HSE predicts that CuAgHfP₂ (Cm) (remark: doubtful: it includes the strain energy of another functional's geometry) has an energy of mixing from Cu2HfP2 and Ag2HfP2 in the P-3m1 structure of 24.51 meV/atom.

HSE predicts that CuAg3Hf2P4 (Cm) (remark: doubtful: it includes the strain energy of another functional's geometry) has an energy of mixing from Cu2HfP2 and Ag2HfP2 in the P-3m1 structure of 12.48 meV/atom.

HSE predicts that Cu₃AgHf₂P₄ (Cm) (remark: doubtful: it includes the strain energy of another functional's geometry) has an energy of mixing from Cu2HfP2 and Ag2HfP2 in the P-3m1 structure of 29.26 meV/atom.